Ta(CH$_3$)$_3$(ads) → Ta(CH$_3$)$_2$(ads) + CH$_3$(ads) on TaSi$_2$(10$\bar{1}$2) with Si termination
functional: optB88-vdW//rev-vdW-DF2
remark: this method puts whole depositions too far uphill; the surface itself rearranges
reaction energy with each species adsorbed separately: -0.48 eV

clean tungsten (110) surface, reaction Hf(MeCp)2Me(OMe) → Hf(MeCp)2(OMe)* + Me* (Hf(MeCp)2Me(OMe) = methoxo(methyl)bis(methylcyclopentadienyl)hafnium) at a full inhibitor layer of acetylacetone (enol) (bound by Hacac → C5H7O2* + ½ H2; 2.7 per nm²), supercell area of 1.48 nm²
functional: optB88-vdW//r2SCAN+rVV10
remark: not checked against measurements; a higher saddle may lie on the way; from a constrained structure, not a true saddle; the inhibitors move aside, over an unknown barrier
transition-state level, with the zero of energy at the separated reactants: 1.92 eV
barrier height measured from the adsorbed state: 2.89 eV
change in transition-state energy on inhibition, inhibited minus uninhibited, most favourable site on each surface: 4.33 eV